{"compound": "Hg2Cd4S5Te", "space_group": "C222", "system": "neutral Te_S (site 1 of 3), 24-atom cell", "method": "GW (G0W0 from r2SCAN)", "calculated maximum gap around the Fermi energy [eV]": 0.976, "calculated gap between the highest occupied and lowest unoccupied levels [eV]": 0.976}
{"compound": "ordered PbS0.5Te0.5", "space_group": "R3m", "system": "Cu_Pb (7-fold site), 1 in 14", "method": "DFT-r2SCAN", "calculated maximum gap around the Fermi energy [eV]": 1.385, "calculated gap between the highest occupied and lowest unoccupied levels [eV]": 0.000}
{"compound": "delafossite CuInO2", "space_group": "R-3m", "method": "PBEsol+U", "calculated maximum gap around the Fermi energy [eV]": 0.688, "calculated gap between the highest occupied and lowest unoccupied levels [eV]": 0.688}
{"compound": "Cd6SSe2Te3", "space_group": "C222", "method": "MGGAC", "calculated maximum gap around the Fermi energy [eV]": 1.629, "calculated gap between the highest occupied and lowest unoccupied levels [eV]": 1.629}